DFT results

Au1 H3 K1 [I4/mmm]; PET-OMat-S (machine-learned potential); Hill shear modulus: 9.31 GPa; E_Hill: 22.83 GPa; C11: 24.81 GPa; C12: 7.44 GPa; C13: 7.59 GPa; C33: 30.73 GPa
Na5 O4 P1 Te1 [P4/nmm]; DFT (PBEsol); Hill shear modulus: 16.50 GPa; E_Hill: 42.66 GPa; C11: 52.60 GPa; C12: 29.46 GPa; C13: 25.89 GPa
ordered Cd0.25Zn0.75Se0.75Te0.25 [R3m]; DFT (PBEsol); Hill shear modulus: 22.75 GPa; E_Hill: 60.19 GPa; C11: 91.32 GPa; C12: 39.76 GPa; C13: 36.01 GPa
CuGaSiTe4 [I-4]; PBEsol+D3(BJ); Hill shear modulus: 23.29 GPa; E_Hill: 59.69 GPa; C11: 68.54 GPa; C12: 28.54 GPa; C13: 38.59 GPa
CaInBr3 [R3m], on the lattice of CaInCl3; PET-OMAD-S (machine-learned potential); Hill shear modulus: 7.57 GPa; E_Hill: 21.20 GPa; C11: 44.57 GPa; C12: 31.39 GPa; C13: 33.12 GPa; C33: 37.60 GPa
Sc2PdNi3Al2 [P3m1]; PET-OMat-S (machine-learned potential); Hill shear modulus: 46.91 GPa; E_Hill: 124.2 GPa; C11: 193.0 GPa; C12: 96.93 GPa; C13: 78.78 GPa; C33: 169.7 GPa
Co2NiAl4 [R-3m]; MACE-MPA-0 (machine-learned potential); Hill shear modulus: 83.68 GPa; E_Hill: 212.1 GPa; C11: 274.9 GPa; C12: 98.58 GPa; C13: 89.64 GPa; C33: 262.9 GPa
Fe3 Mn2 Pd2 [I4mm]; PET-OMat-S (machine-learned potential); Hill shear modulus: 51.83 GPa; E_Hill: 138.2 GPa; C11: 186.9 GPa; C12: 89.08 GPa; C13: 132.2 GPa; C33: 174.2 GPa
Ge3 Se1 Te2 [Immm]; PET-OMAD-S (machine-learned potential); Hill shear modulus: 31.10 GPa; E_Hill: 79.02 GPa; ν_H: 0.271; longitudinal wave speed c_L in a polycrystal: 3.966 km s⁻¹; isotropic aggregate V_S: 2.224 km s⁻¹; Debye temperature Θ_D from the average sound velocity: 254.4 K
ordered Mg0.5Hg0.25Zn0.25Se0.25Te0.75 [Amm2]; PET-OMat-S (machine-learned potential); Hill shear modulus: 14.82 GPa; E_Hill: 39.32 GPa; highest phonon frequency at q = 0 for the cell used in the calculation: 278.9 cm^-1; energy per atom referenced to the Pmm2 atomic arrangement: -20.48 meV atom⁻¹; ν_H: 0.326; longitudinal wave speed c_L in a polycrystal: 3.373 km s⁻¹
ZrSe2 [R-3m]; rev-vdW-DF2; Hill shear modulus: 14.89 GPa; E_Hill: 38.52 GPa; C11: 103.7 GPa; C12: 21.87 GPa; C13: 9.17 GPa; C33: 34.66 GPa
Al1 Ca8 Cd1 Mg6 [Cmmm]; SevenNet-l3i5 (machine-learned potential); Hill shear modulus: 10.71 GPa; E_Hill: 28.37 GPa; ν_H: 0.325; longitudinal wave speed c_L in a polycrystal: 4.431 km s⁻¹; isotropic aggregate V_S: 2.257 km s⁻¹; Debye temperature Θ_D from the average sound velocity: 242.6 K
Ni8 W1 [I4/mmm]; PET-OMat-S (machine-learned potential); Hill shear modulus: 92.80 GPa; E_Hill: 243.3 GPa; C11: 367.6 GPa; C12: 96.37 GPa; C13: 177.3 GPa; C33: 289.5 GPa
Ba2TlVO6 [R-3], on the lattice of Ba2TlNbO6; DFT (PBEsol); Hill shear modulus: 32.63 GPa; E_Hill: 87.97 GPa; C11: 139.3 GPa; C12: 82.15 GPa; C13: 64.45 GPa
Hf4Mn [I4/m]; MACE-MPA-0 (machine-learned potential); Hill shear modulus: 40.49 GPa; E_Hill: 109.5 GPa; C11: 187.6 GPa; C12: 85.36 GPa; C13: 91.83 GPa; C33: 194.5 GPa
Ta6MoW4Rh [Imm2]; SevenNet-l3i5 (machine-learned potential); Hill shear modulus: 51.61 GPa; E_Hill: 144.6 GPa; ν_H: 0.401; longitudinal wave speed c_L in a polycrystal: 4.339 km s⁻¹; isotropic aggregate V_S: 1.767 km s⁻¹; Debye temperature Θ_D from the average sound velocity: 232.1 K